Simulation summary

We ran r2SCAN+rVV10 on a freestanding sheet of FeCoO4 in P2/m (layer count 1) and found that its density of states within about 0.2 eV of the Fermi level is 0.260 states/eV per atom, its spin polarisation near the Fermi level is -98.75 % and its largest spin moment on one atom is 2.224 μB.
We ran DFT (r2SCAN) on oxygen-site chlorine in Ni3O4 in I4_1/amd (on 1 of 16 sublattice sites) and found that its density of states within about 0.4 eV of the Fermi level is 0.428 states/eV per atom, its spin polarisation near the Fermi level is 58.04 %, its net spin moment of the cell is 9.974 μB and its largest spin moment on one atom is 1.662 μB.
When a neutral missing hafnium atom in ordered Hf0.5Zr0.5O2 in P-4m2 (24-atom simulation cell) is calculated with DFT (PBEsol), the net spin moment of the cell is 4 μB and the largest spin moment on one atom is 0.696 μB.
When a neutral oxygen self-interstitial in sapphire (Al2O3) (Al-rich limit, 40-atom supercell) is calculated with DFT (PBEsol) (remark: doubtful: it includes the strain energy of another functional's geometry), the formation energy is 8.53 eV.
We ran PBE+D3(BJ) on a freestanding sheet of HfZrTiSe6 in R3 (layer count 1) and found that its ionization potential is 5.26 eV.
We ran DFT (r2SCAN) on a neutral In-on-Sb antisite (next to 3 Ga and 1 In) in In3Ga2As3Sb2 in Cm (30-atom cell) and found that its mean outward shift of the defect site's first shell of neighbours is -0.030 Å and its largest shift of a host atom is 0.051 Å.
When a neutral missing silicon atom (site 1 of 3) in Nb3WSi8 in Immm (36-atom simulation cell) is calculated with DFT (PBE), the mean outward shift of the defect site's first shell of neighbours is 0.032 Å and the largest shift of a host atom is 0.106 Å.
We ran DFT (PBE) on a neutral Si vacancy (4-fold site) in LaIrSi3 in I4mm (25-atom cell, from the pure elements) (remark: doubtful: it includes the strain energy of another functional's geometry) and found that its formation energy is 2.08 eV.
When Sn2Si4C3Ge3 in Pmm2 is calculated with DFT (PBEsol), the density of states within about 0.4 eV of the Fermi level is 0.065 states/eV per atom.
When In2AlSb3 (100) in I-4m2 (6.9 Å thick) is calculated with PBEsol+D3(BJ), the surface energy is 0.77 J/m2.
We ran PBEsol+D3(BJ) on gallium-site silicon in Li2GaPTe in P4/mmm (25% Si doping) (remark: doubtful) and found that its density of states within about 0.4 eV of the Fermi level is 0.286 states/eV per atom.
When monoclinic Ag2CO3 (001) (4.9 Å thick) is calculated with HSE06@PBE, the ionization potential is 6.85 eV.
We ran DFT (LDA) on GeSi5 (11-20) in P3m1 (7.7 Å film with H-terminated surfaces) and found that its ionization potential is 4.61 eV.
When LaTeF (100) in P4/nmm (10.6 Å thick) is calculated with DFT (PBEsol), the electron affinity is 3.11 eV.
When the (001) surface of TaNb2CN2 in Immm (14.0 Å film) is calculated with DFT (LDA), the density of states within about 0.2 eV of the Fermi level is 0.453 states/eV per atom.
We ran WC on HfZrTi2Si3Ge in Pm and found that its density of states within about 0.4 eV of the Fermi level is 0.367 states/eV per atom and its energy of mixing from HfTi3Si3Ge and HfZr3Si3Ge in the Pm structure is 14.32 meV/atom.